First-principles data

Cr4BC (I422), (001) biaxial strain, ε = +1.6% | hybrid DFT (HSE06) | calculated band gap: 0.00 eV
Tl3RbI4 (Cmmm) | WC | calculated band gap: 2.07 eV
Ta2NbW5 (Cmmm) | WC | calculated band gap: 0.00 eV
Sn2AuCuCa (P1) | SOGGA | calculated band gap: 0.00 eV
Ni5V (Cmmm) | AM05 | calculated band gap: 0.00 eV
Sn2ZrHfS8 (C2/m), (001) biaxial strain, ε = -2.4% | DFT (r2SCAN) | calculated band gap: 0.60 eV
TiTa2VC4 (R3m) | DFT-PBEsol | calculated band gap: 0.00 eV
C6H6BIO2 (P-1), at 1.5 gigapascals | r2SCAN+D3(BJ) | calculated band gap: 3.33 eV
ZnAgTe2 (Fdd2) | BEEF-vdW | calculated band gap: 0.00 eV
Au2SrGeS2Se2 (P2_12_12), ordered, space group P21212, 46% unlike pairs | DFT (r2SCAN) (remark: doubtful: the cells may differ in a second way, such as a distortion that only some of them made, so their differences needn't come from the stated change) | calculated band gap: 1.65 eV
Ni5Fe7 (Pmm2) | hybrid DFT (HSE06) | calculated band gap: 0.00 eV
Hf2Si2CGe3 (Cmm2) | SOGGA | calculated band gap: 0.00 eV